Crystal & Case & Theory & Remark & CBM depth below vacuum [eV] \\
\hline
NbReS$_4$ & 2D slab, under an in-plane biaxial strain of +1.6% & r2SCAN meta-GGA & - & 4.85 \\
GaTe & sheet, +1.5% uniaxial strain along a shortest lattice vector & rSCAN & - & 3.87 \\
WSeTe & 2D slab, under an in-plane biaxial strain of -1.2% & PBEsol+SOC & - & 3.62 \\
AuBr & sheet & DFT-LDA & - & 3.55 \\
Mo4Se7S & sheet & DFT (PBEsol) & doubtful & 3.77 \\
InI & sheet & DFT (PBEsol) & - & 2.81 \\
Zn$_2$PBr & 2D slab, uniaxially strained by -1.5% along a shortest lattice vector & r2SCAN+D3(BJ) & doubtful & 3.64 \\
TiPt$_2$S$_2$Se$_4$ & 2D slab, uniaxially strained by +2% along a shortest lattice vector & DFT (PBE) & doubtful & 4.92 \\